Simulation summary

With ωB97M-V//ωB97X-D3(BJ), we obtain for gaseous Pt(PF3)4 (name: tetrakis(trifluorophosphine)platinum) a Pt 5d share of the orbital emptied by vertical ionization of 37 %, a P 3p share of the orbital emptied by vertical ionization of 24 %, a P 3s share of the orbital emptied by vertical ionization of 18 %, a F 2p share of the orbital emptied by vertical ionization of 13 %, a share of the orbital emptied by vertical ionization that lies outside the free atoms' occupied shells of 7 % and a root-mean-square radius of the orbital emptied by vertical ionization of 1.9 Å. With ωB97M-V//ωB97X-D3(BJ), we obtain for gaseous Pt(CO)2(PH3) (name: dicarbonyl(phosphine)platinum) a Pt 5d share of the orbital emptied by vertical ionization of 41 %, a P 3p share of the orbital emptied by vertical ionization of 17 %, a C 2p share of the orbital emptied by vertical ionization of 14 %, a O 2p share of the orbital emptied by vertical ionization of 11 %, a C 2s share of the orbital emptied by vertical ionization of 5 % and a P 3s share of the orbital emptied by vertical ionization of 5 %. Calculations on gaseous Pt(acac)2 (name: bis(acetylacetonato)platinum) with ωB97M-V//ωB97X-D3(BJ) yield a Pt 5d share of the orbital emptied by vertical ionization of 47 %, a O 2p share of the orbital emptied by vertical ionization of 31 %, a C 2p share of the orbital emptied by vertical ionization of 21 % and a root-mean-square radius of the orbital emptied by vertical ionization of 2.1 Å. Calculations on gaseous Pt(CO)2(NCMe) (name: (acetonitrile)dicarbonylplatinum) with ωB97M-V//ωB97X-D3(BJ) yield a Pt 5d share of the orbital emptied by vertical ionization of 57 %, a C 2p share of the orbital emptied by vertical ionization of 15 %, a C 2s share of the orbital emptied by vertical ionization of 14 %, a O 2p share of the orbital emptied by vertical ionization of 9 %, a share of the orbital emptied by vertical ionization that lies outside the free atoms' occupied shells of 5 % and a root-mean-square radius of the orbital emptied by vertical ionization of 1.7 Å.